DFT results

Within r2SCAN meta-GGA, SrPdGa<sub>2</sub> (R-3m) is found to have an interband ε2 (0.5 eV) of 51, an interband ε2 (0.75 eV) of 32, an interband ε2 (1 eV) of 21, an interband ε2 (1.25 eV) of 11, an interband ε2 (1.5 eV) of 7.9 and an interband ε2 (2 eV) of 4.7.
AuAsSe (Cm) was studied in r2SCAN+rVV10, where its interband ε2 (3 eV) equals 12 and its interband ε2 (5 eV) equals 9.9.
Within r2SCAN meta-GGA, HfNb<sub>2</sub>Ge (Cmcm) is found to have an interband ε2 (0.5 eV) of 82, an interband ε2 (0.75 eV) of 59, an interband ε2 (1 eV) of 43, an interband ε2 (1.25 eV) of 34, an interband ε2 (1.5 eV) of 34 and an interband ε2 (2 eV) of 23.
Within r2SCAN+rVV10, La8AsTe4S3 (R-3m) is found to have an interband ε2 (3 eV) of 5.0 and an interband ε2 (5 eV) of 7.7.
Zr<sub>2</sub>C (Pnma) was studied in r2SCAN meta-GGA, where its interband ε2 (3 eV) equals 11 and its interband ε2 (5 eV) equals 9.7.
Within r2SCAN+rVV10, Zr<sub>2</sub>As<sub>5</sub> (Cmcm) is found to have an interband ε2 (0.5 eV) of 102, an interband ε2 (0.75 eV) of 42, an interband ε2 (1 eV) of 22, an interband ε2 (1.25 eV) of 17, an interband ε2 (1.5 eV) of 13 and an interband ε2 (2 eV) of 18.
Y<sub>2</sub>RhIrAl (Imm2) was studied in r2SCAN meta-GGA, where its interband ε2 (3 eV) equals 16 and its interband ε2 (5 eV) equals 7.1.
Within r2SCAN meta-GGA, Ni<sub>6</sub>Zn<sub>5</sub>Ga (P2/m) is found to have an interband ε2 (3 eV) of 6.4 and an interband ε2 (5 eV) of 7.8.
Within r2SCAN meta-GGA, WRh<sub>5</sub>Pt<sub>2</sub> (I4/mmm) is found to have an interband ε2 (3 eV) of 22 and an interband ε2 (5 eV) of 6.5.
Sc<sub>3</sub>Zr<sub>3</sub>RhTe<sub>2</sub> (P-62m) was studied in r2SCAN meta-GGA, where its interband ε2 (3 eV) equals 12 and its interband ε2 (5 eV) equals 6.8.
Mn<sub>2</sub>GeC (P6<sub>3</sub>/mmc) was studied in r2SCAN meta-GGA, where its interband ε2 (0.5 eV) equals 15, its interband ε2 (0.75 eV) equals 38, its interband ε2 (1 eV) equals 36, its interband ε2 (1.25 eV) equals 31, its interband ε2 (1.5 eV) equals 33 and its interband ε2 (2 eV) equals 29.
Within r2SCAN meta-GGA, SrMg<sub>2</sub>Si (P4/nmm) is found to have an interband ε2 (3 eV) of 10 and an interband ε2 (5 eV) of 4.6.
Li3AmP2 (P-3m1) was studied in r2SCAN meta-GGA, where its interband ε2 (3 eV) equals 6.5 and its interband ε2 (5 eV) equals 7.9.
Y<sub>3</sub>RhPt<sub>2</sub>InGe<sub>2</sub> (Amm2) was studied in r2SCAN meta-GGA, where its interband ε2 (3 eV) equals 17 and its interband ε2 (5 eV) equals 9.2.
Zr<sub>5</sub>MoZn<sub>4</sub> (P4/mmm) was studied in r2SCAN meta-GGA, where its interband ε2 (3 eV) equals 18 and its interband ε2 (5 eV) equals 7.5.
Within r2SCAN meta-GGA, HfAu<sub>6</sub>Zn<sub>6</sub> (P6/mmm) is found to have an interband ε2 (0.5 eV) of 77, an interband ε2 (0.75 eV) of 67, an interband ε2 (1 eV) of 60, an interband ε2 (1.25 eV) of 47, an interband ε2 (1.5 eV) of 37 and an interband ε2 (2 eV) of 25.
Y<sub>3</sub>Au<sub>2</sub>Al<sub>9</sub> (Immm) was studied in r2SCAN meta-GGA, where its interband ε2 (3 eV) equals 20 and its interband ε2 (5 eV) equals 7.1.
Sc<sub>4</sub>SbAs<sub>2</sub>Se (P2/m) was studied in r2SCAN meta-GGA, where its interband ε2 (3 eV) equals 12 and its interband ε2 (5 eV) equals 8.3.
Within r2SCAN meta-GGA, PtAg<sub>3</sub> (R-3m) is found to have an interband ε2 (0.5 eV) of 62, an interband ε2 (0.75 eV) of 40, an interband ε2 (1 eV) of 33, an interband ε2 (1.25 eV) of 17, an interband ε2 (1.5 eV) of 12 and an interband ε2 (2 eV) of 8.1.
Ca<sub>2</sub>AgGa<sub>7</sub> (P-4m2) was studied in r2SCAN meta-GGA, where its interband ε2 (3 eV) equals 19 and its interband ε2 (5 eV) equals 6.0.
Within r2SCAN meta-GGA, Sc<sub>3</sub>Cu<sub>4</sub>Sn<sub>2</sub> (P-62m) is found to have an interband ε2 (3 eV) of 11 and an interband ε2 (5 eV) of 9.8.
Within r2SCAN meta-GGA, LaAuIn (P-62m) is found to have an interband ε2 (0.5 eV) of 22, an interband ε2 (0.75 eV) of 37, an interband ε2 (1 eV) of 41, an interband ε2 (1.25 eV) of 45, an interband ε2 (1.5 eV) of 27 and an interband ε2 (2 eV) of 24.
Within r2SCAN meta-GGA, TiNbAl (P6<sub>3</sub>/mmc) is found to have an interband ε2 (3 eV) of 16 and an interband ε2 (5 eV) of 9.3.
Within r2SCAN meta-GGA, La6Mg23Ir (Fm-3m) is found to have an interband ε2 (3 eV) of 10 and an interband ε2 (5 eV) of 3.3.
AuHf<sub>4</sub>N<sub>2</sub>S (P-6m2) was studied in r2SCAN meta-GGA, where its interband ε2 (3 eV) equals 11 and its interband ε2 (5 eV) equals 4.7.
Within r2SCAN meta-GGA, Ca2Pd6InB (C2/m) is found to have an interband ε2 (3 eV) of 8.0 and an interband ε2 (5 eV) of 3.8.
Sc<sub>2</sub>Ag<sub>2</sub>C (R-3m) was studied in r2SCAN meta-GGA, where its interband ε2 (0.5 eV) equals 37, its interband ε2 (0.75 eV) equals 68, its interband ε2 (1 eV) equals 27, its interband ε2 (1.25 eV) equals 15, its interband ε2 (1.5 eV) equals 10 and its interband ε2 (2 eV) equals 18.
Within r2SCAN meta-GGA, MnAl (Pmma) is found to have an interband ε2 (3 eV) of 12 and an interband ε2 (5 eV) of 8.6.
MnCo<sub>3</sub> (Immm) was studied in r2SCAN meta-GGA, where its interband ε2 (0.5 eV) equals 44, its interband ε2 (0.75 eV) equals 27, its interband ε2 (1 eV) equals 22, its interband ε2 (1.25 eV) equals 19, its interband ε2 (1.5 eV) equals 20 and its interband ε2 (2 eV) equals 21.
Within r2SCAN meta-GGA, Fe<sub>2</sub>Rh (Cmmm) is found to have an interband ε2 (3 eV) of 21 and an interband ε2 (5 eV) of 6.8.
Within r2SCAN meta-GGA, SrInAl (Ima2) is found to have an interband ε2 (0.5 eV) of 23, an interband ε2 (0.75 eV) of 26, an interband ε2 (1 eV) of 30, an interband ε2 (1.25 eV) of 27, an interband ε2 (1.5 eV) of 26 and an interband ε2 (2 eV) of 31.
Within r2SCAN+rVV10, Zr2Te2Se (P-3m1) is found to have an interband ε2 (0.5 eV) of 39, an interband ε2 (0.75 eV) of 9.0, an interband ε2 (1 eV) of 4.0, an interband ε2 (1.25 eV) of 4.5, an interband ε2 (1.5 eV) of 7.8 and an interband ε2 (2 eV) of 19.